Simulation summary

WC predicts that AsGa2P [P3m1, no. 156] (-1% (0001) biaxial strain) has a strain-induced change in total energy of 2.577 meV per atom and a half-trace of the in-plane stress tensor (compression negative) of -1.879 GPa.